According to r2SCAN, Ca<sub>2</sub>Au<sub>10</sub>AlGa (P-4m2, No. 115) has a N(E) within ~0.4 eV of E<sub>F</sub> of 0.321 states/eV per atom and a mixing energy relative to CaAu<sub>5</sub>Ga and CaAu<sub>5</sub>Al in the I-4m2 structure of -0.865 meV atom⁻¹. According to r2SCAN, Ti<sub>3</sub>TaAl<sub>4</sub> (C2/m, No. 12) has a N(E) within ~0.4 eV of E<sub>F</sub> of 0.685 states/eV per atom. According to r2SCAN, N substituting for C in LaCo3CuC (P6/mmm) (1 in 6) has a N(E) within ~0.4 eV of E<sub>F</sub> of 0.690 states/eV per atom. According to MGGAC, Ga substituting for Zn in Ca<sub>2</sub>MgZn<sub>3</sub> (R-3m, No. 166) (substitution level 1/12) has a N(E) within ~0.4 eV of E<sub>F</sub> of 0.518 states/eV per atom. At the vdW-DF-cx level, Sn substituting for Ge in Sc<sub>4</sub>GeN<sub>3</sub> (P6<sub>3</sub>/mmc, No. 194) (16.7% Sn doping) shows a N(E) within ~0.4 eV of E<sub>F</sub> of 0.195 states/eV per atom. According to r2SCAN+SOC, a neutral N interstitial in Ga<sub>3</sub>NAsSb (Cm, No. 8) (cell size N<sub>atoms</sub> = 36) has a N(E) within ~0.4 eV of E<sub>F</sub> of 0.118 states/eV per atom. At the LDA level, Y substituting for La in T′-La2CuO4 (I4/mmm) (1 in 10) shows a N(E) within ~0.4 eV of E<sub>F</sub> of 0.302 states/eV per atom. At the r2SCAN+rVV10 level, Hg substituting for Al (site 3 of 3) in RuAl<sub>6</sub> (Cmcm, No. 63) (substitution level 1/24) shows a N(E) within ~0.4 eV of E<sub>F</sub> of 0.255 states/eV per atom. According to PBEsol+D3(BJ), SnGe5 (C2221) has a N(E) within ~0.4 eV of E<sub>F</sub> of 0.063 states/eV per atom. At the HSE06 level, As substituting for Ge (next to 1 Al, 3 Mg and 3 Y) in MgYAlGe<sub>2</sub> (P3m1, No. 156) (substitution level 1/12) (remark: doubtful) shows a N(E) within ~0.4 eV of E<sub>F</sub> of 0.136 states/eV per atom. According to r2SCAN+D3(BJ), La<sub>2</sub>ZnIn (P4/mmm, No. 123) has a N(E) within ~0.4 eV of E<sub>F</sub> of 0.804 states/eV per atom. At the r2SCAN level, Sr<sub>6</sub>Au<sub>9</sub>Ag<sub>3</sub>Al<sub>10</sub>Cd<sub>2</sub> (P2, No. 3) (two widely spaced dopants) shows a N(E) within ~0.4 eV of E<sub>F</sub> of 0.440 states/eV per atom. At the r2SCAN+D3(BJ)-ATM level, NbAu<sub>2</sub> (I4/mmm, No. 139) shows a N(E) within ~0.4 eV of E<sub>F</sub> of 0.654 states/eV per atom. At the HSE06 level, Au<sub>2</sub>Ag<sub>7</sub>PdSn<sub>2</sub> (Cm, No. 8) shows a N(E) within ~0.4 eV of E<sub>F</sub> of 0.251 states/eV per atom. According to PBEsol, Hf substituting for Ta in TaVPd<sub>6</sub> (P4/mmm, No. 123) (substitution level 1/4) has a N(E) within ~0.4 eV of E<sub>F</sub> of 0.697 states/eV per atom, a M<sub>tot</sub> per cell of 8.016 μB and a highest spin moment of any atom of 1.927 μB. At the r2SCAN level, Zr<sub>3</sub>Mn<sub>8</sub>Ga (P3m1, No. 156) shows a N(E) within ~0.4 eV of E<sub>F</sub> of 0.910 states/eV per atom and a spin polarisation near the Fermi level of 9.29 %. According to PBEsol, Te substituting for Se (next to 4 Sr and 2 Y) in Sr<sub>4</sub>YSe<sub>5</sub> (I4/m, No. 87) (substitution level 1/15) has a N(E) within ~0.4 eV of E<sub>F</sub> of 0.256 states/eV per atom. According to r2SCAN, a neutral Si vacancy (8-fold site) in TiCo<sub>6</sub>Si<sub>5</sub> (P2/m, No. 10) (cell size N<sub>atoms</sub> = 48) (remark: doubtful: it relaxed to a cell whose proportions differ from the given one's by over 8%) has a N(E) within ~0.4 eV of E<sub>F</sub> of 0.280 states/eV per atom, a spin polarisation near the Fermi level of 59.35 %, a M<sub>tot</sub> per cell of 20.48 μB and a highest spin moment of any atom of 0.970 μB. At the PBEsol level, a neutral Ca vacancy in SrCaGa<sub>4</sub> (F-43m, No. 216) (cell size N<sub>atoms</sub> = 48) (remark: doubtful) shows a N(E) within ~0.4 eV of E<sub>F</sub> of 0.541 states/eV per atom. At the r2SCAN level, B2 TiCo shows a N(E) within ~0.4 eV of E<sub>F</sub> of 0.642 states/eV per atom, a spin polarisation near the Fermi level of 63.50 % and a highest spin moment of any atom of 1.389 μB. According to PBEsol, Ir3Co (Pmmm) has a N(E) within ~0.4 eV of E<sub>F</sub> of 1.116 states/eV per atom, a spin polarisation near the Fermi level of -6.22 % and a highest spin moment of any atom of 1.191 μB. According to rev-vdW-DF2, a neutral Y vacancy (site 1 of 2) in SrY4Se5 (R-3m) (30-atom cell) has a N(E) within ~0.4 eV of E<sub>F</sub> of 0.345 states/eV per atom. At the PBEsol level, a neutral Ni vacancy (next to 8 Cu and 4 Ni) in Ni<sub>3</sub>Cu<sub>4</sub> (I4/mmm, No. 139) (cell size N<sub>atoms</sub> = 35) shows a N(E) within ~0.4 eV of E<sub>F</sub> of 0.901 states/eV per atom, a spin polarisation near the Fermi level of -28.38 %, a M<sub>tot</sub> per cell of 4.457 μB and a highest spin moment of any atom of 0.426 μB. According to PBEsol, Sb substituting for Pt (site 1 of 2) in Pt3Al (I4/mcm) (1 in 24) has a N(E) within ~0.4 eV of E<sub>F</sub> of 0.401 states/eV per atom.